r2SCAN gives CaLa₂YIr (#123) a ΔH_f of -0.37 eV/atom.
r2SCAN predicts that RuPtAl₂ (#123) has an average Bader charge of Ru of -1.92 e, an average Bader charge of Pt of -2.39 e and an average Bader charge of Al of 2.16 e.
r2SCAN predicts that Y3Ru2Sn (P4/mmm) has a width of the hyperbolic frequency range of 0.00 eV and an average interband ε₂ between 800 and 2500 nm of 28.
r2SCAN gives BaZr₃N₄ (#194) a first-neighbor distance r(Zr–N) of 2.21 Å and a first-neighbor distance r(Ba–N) of 2.80 Å.
r2SCAN predicts that MoMnGaC (#187) has a small-sphere absorption in water over the 400–700 nm range of 11 μm²/μm³ and a small-sphere absorption in water over the 700–1350 nm range of 4.6 μm²/μm³.
r2SCAN+rVV10 predicts that K₂Sc₂SnS₆ (#12) has a ΔE_hull of 7 meV per atom, a cohesive energy E_c of 4.56 eV/atom, a crystal density of 2.94 g/cm³ and a formation enthalpy with spin-orbit coupling of -1.633 eV/atom.
r2SCAN+U gives Sr4MgV3O12 (I4/mmm) an atomic volume of 11.6 Å³/atom.
r2SCAN+U+rVV10 gives CsYNiCl₆ (#149) a ΔE_hull of 62 meV per atom and a crystal density of 2.85 g/cm³.